Compound  Space group  Case  Method  Remark  Result
monoclinic HfO$_{2}$  P2$_{1}$/c  Lu$_{Hf}$–Sn$_{Hf}$ center, lowest formation energy configuration for each q  hybrid DFT (HSE06)  not checked against measurements  relaxation volume in charge state -1 with the Fermi level at the valence band maximum 6.1 Å3; charge-state -1 relaxation volume, Fermi level pinned to the conduction band edge 6.0 Å3; sensitivity of the defect formation energy to biaxial tensile strain in the (001) plane, charge state -1, electron chemical potential at the VBM -90 meV/%; first derivative of the defect formation energy with respect to tensile strain, [100] uniaxial stress, q = -1, Fermi level pinned at the top of the valence band -72 meV/%
4H-SiC  P6$_{3}$mc  Sc$_{Si}$–C$_{i}$ center, lowest formation energy configuration for each q  DFT (r2SCAN)  not checked against measurements  relaxation volume in charge state +1 with the Fermi level at the valence band maximum 19.5 Å3; charge-state +1 relaxation volume, Fermi level pinned to the conduction band edge 19.8 Å3; sensitivity of the defect formation energy to biaxial tensile strain in the (001) plane, charge state +1, electron chemical potential at the VBM -773 meV/%; strain sensitivity of the defect formation energy under [100] uniaxial tensile stress, signed minimum over orientations (q = +1, Fermi level at VBM) -347 meV/%; maximum strain derivative of the defect formation energy over orientations, uniaxial tension along [100], charge state +1, Fermi level at the VBM -233 meV/%